Computed values

L12 AlZr3 / rev-vdW-DF2 / harmonic formation enthalpy at 298 K: -0.311 eV per atom
the reaction CO2* → CO* + O* on Ru(0001) precovered with 9.8 O per nm², 1.02 nm² cell / harmonic transition-state theory on rev-vdW-DF2 (remark: this method missed its lab check on clean surfaces' barriers) / base-10 logarithm of the forward reaction rate constant in s⁻¹ at 200 °C: 2.9 / base-10 logarithm of the forward reaction rate constant in s⁻¹ at 300 °C: 4.3 / base-10 logarithm of the forward reaction rate constant in s⁻¹ at 400 °C: 5.2 / log10(k_rev/s⁻¹) at 300 °C, per site at unit coverages: 1.6 / log₁₀ of the reaction probability per gas-surface collision at 300 °C, without blocking by the layer: -8.2